Calculated properties

Tl₂Se (P6₃/mmc, no. 194) by r2SCAN+rVV10 -> vacuum level offset ΔE_vac between the two sides of an isolated layer 0.00 eV
ZnS₂ (P6₃/mmc, no. 194) by r2SCAN+rVV10 -> vacuum level offset ΔE_vac between the two sides of an isolated layer 0.00 eV
2H-WS2 (P63/mmc) by r2SCAN+rVV10 -> vacuum level offset ΔE_vac between the two sides of an isolated layer 0.00 eV
Bi₂Sb₂TeSe₅ (Pm, no. 6) by r2SCAN+rVV10 -> vacuum level offset ΔE_vac between the two sides of an isolated layer 0.40 eV